First-principles data

At the r²SCAN ΔSCF level, the Cl_S–H_i center in 2H-tungsten disulfide (No. 194) (2H polytype, at the measured lattice, charge 0, atom: Cl with 2 W at 2.54 Å and 6 S at 2.81 to 3.24 Å, part of the defect) (remark: such values missed their lab check, which had only other elements) shows a Cl 2p core-level binding energy shift relative to substitutional Cl on the S site in charge state +1 of -2.17 eV, an initial-state contribution to the Cl 2p core-level shift relative to substitutional Cl on the S site in charge state +1 of -2.09 eV and a core-hole screening contribution to the Cl 2p binding-energy shift with respect to substitutional Cl_S with charge +1 of -0.08 eV.